Simulation summary

- In₂OTe (space group Ima2): DFT (r2SCAN) hole mass (harmonic mean over directions) 0.305 m_e
- MoSe₄W (space group P6̄m2): rev-vdW-DF2 (remark: without LO-TO splitting) highest zone-center phonon frequency 343 cm⁻¹